DFT results

Compound	Case	Functional	Mean bond length ⟨d(In–Cl)⟩ [Å]	Mean bond length ⟨d(In–O)⟩ [Å]	Mean bond length ⟨d(In–N)⟩ [Å]	Closest approach of carbon and hydrogen atoms in different molecules [Å]	Closest approach of chlorine and hydrogen atoms in different molecules [Å]	Shortest intermolecular hydrogen–hydrogen contact distance [Å]
solid In(C10H18NO2)2Cl (C10H18NO2 has SMILES CCOCCCN=C(C)C=C(C)[O-])	molecular crystal, space group P21/c, 4 formula units per primitive cell, hypothetical packing copied from the Ga analogue	rev-vdW-DF2	2.446	2.122	2.201	2.66	2.72	2.23